Calculated properties

Within GW (G₀W₀@r2SCAN), Ca$_5$MgTe$_5$S (space group Cm, No. 8) (+0.75% biaxial strain in the (100) plane) is found to have a calculated direct gap E$_g$,dir of 3.574 eV.

Within hybrid DFT (HSE06), BaYAgSe3 (space group Cmcm) (+2% biaxial strain in the (001) plane) is found to have a calculated direct gap E$_g$,dir of 2.427 eV.

C$_8$H$_8$OSe$_2$ (space group P$\bar{1}$, No. 2) (at 2 GPa) was studied in rVV10 (remark: doubtful: the cell isn't fully relaxed), where its calculated direct gap E$_g$,dir equals 1.732 eV.

Within DFT (r2SCAN), HfTiMo$_2$O$_{10}$ (space group P$\bar{1}$, No. 2) (+0.8% uniaxial strain along [001]) is found to have a calculated direct gap E$_g$,dir of 2.714 eV.